Al12Ag3Au (space group Im-3m) by WC (remark: doubtful: it includes the strain energy of another functional's geometry) -> energy of mixing from Al3Ag and Al3Au in the Pm-3m structure 1.422 meV/atom